Calculated properties

Calculations on Al3InN4 (I4/mmm) (+2.4% uniaxial strain along [001], other dimensions held) with r²SCAN (remark: doubtful) yield a m<sub>h</sub>* (harmonic average over directions) of 0.466 m₀.
Calculations on ordered PdGe<sub>0.5</sub>Si<sub>0.5</sub> (P2<sub>1</sub>/m) with PBE (remark: without LO-TO splitting) yield a highest Γ-point phonon frequency of 338 cm-1.
Calculations on ordered Mg<sub>0.25</sub>Cd<sub>0.5</sub>Zn<sub>0.25</sub>Se (I-4) ((001)-plane biaxial strain: +2.4%, cell clamped out of plane) with HSE06@PBE yield a calculated electronic band gap of 1.7 eV.
Calculations on ordered LiCl<sub>0.5</sub>I<sub>0.5</sub> (Amm2) (at the lattice parameters of In<sub>2</sub>ClI) with rev-vdW-DF2 yield a calculated electronic band gap of 3.2 eV.
With PBEsol, we obtain for Na5F3Cl2 (R-3m) (at 3 GPa) a calculated direct gap E<sub>g</sub>,dir of 4.080 eV.
Calculations on tetragonal BaC<sub>2</sub> (I4/mmm) with PBEsol yield a volume per atom of 22 Å3/atom.
With PBE, we obtain for ordered In<sub>0.5</sub>Sc<sub>0.5</sub>N (P3m1) a compression modulus of 130 GPa.
With LDA, we obtain for GaSb (P4/mmm) a near-Fermi-level density of states (DOS, window half-width ≈ 0.2 eV) of 0.462 states/eV per atom.
With PBEsol, we obtain for BaPbZr2O6 (Amm2) a volume per atom of 15 Å3/atom.
With HSE06, we obtain for ordered BaAl<sub>2</sub>As<sub>0.5</sub>P<sub>1.5</sub> (P2<sub>1</sub>) (-0.5% strain applied along the [100] axis) a calculated direct gap E<sub>g</sub>,dir of 1.665 eV.
Calculations on As<sub>2</sub>Br<sub>2</sub>Na<sub>3</sub>P (Fmm2) with PBE+D4 yield a m<sub>h</sub>* (harmonic average over directions) of 0.618 m₀.
With AM05, we obtain for CTi (Fm-3m) (at the lattice parameters of HfC) a compression modulus of 101 GPa. Experimentally, unstrained CTi (NaCl structure, Fm-3m) has a bulk modulus of 242 GPa (from elastic constants).